First-principles data

Compound, Space group, Method, Remark, net magnetic moment μ [μB per atom]
double perovskite Sr₂ScTaO₆, "P2₁/c, #14", r²SCAN, -, 0.00
SrIr₃B₂, "P6/mmm, #191", r²SCAN, -, 0.00
Lu₂ScNi₂, "R3̄, #148", r²SCAN, -, 0.00
BaZn₄O₅, "Cmmm, #65", r²SCAN, -, 0.00
KNaGdNbO₅, "P4/nmm, #129", r²SCAN, -, 0.78
orthorhombic antiperovskite Ba₃SiO, -, r²SCAN+rVV10, -, 0.00
LiPa9, C2/m, r²SCAN, -, 0.00
PbPdO₄, "P2/c, #13", r²SCAN+rVV10, -, 0.00
α-CsCl, Pm-3m, r²SCAN, -, 0.00
Zn₃Te₂I₂, "I4̄2d, #122", r²SCAN+rVV10, -, 0.00
Na₂HfF₆, "C2/c, #15", r²SCAN, -, 0.00
TiSnO₃, "R3m, #160", r²SCAN, -, 0.00
YNbN₂, "R3̄m, #166", r²SCAN, -, 0.00
ThCo2Ge2, I4/mmm, r²SCAN, -, 0.35
TlScSe₂, "P6₃/mmc, #194", HSE06+D3, -, 0.00
Cr2Fe3GaGe, Cmmm, r²SCAN, -, 0.40
PbFCl-type EuOCl, P4/nmm, r²SCAN, the magnetic order is undecided, 2.00
LaSb₂, "I4/mmm, #139", GGA-PBE, -, 0.00
Na₇Lu₈AuS₁₆, "C2, #5", r²SCAN, -, 0.00
Ba2NdCu3O6, P4/mmm, r²SCAN, 4f moments left out, 0.00
CsCl-type ThBi, -, r²SCAN, -, 0.39
LaMg₂Ni, "Cmcm, #63", r²SCAN, -, 0.00
Ca₂Pb, "Pnma, #62", rev-vdW-DF2, -, 0.00
Ti₂WB₆, "R3̄m, #166", r²SCAN, -, 0.00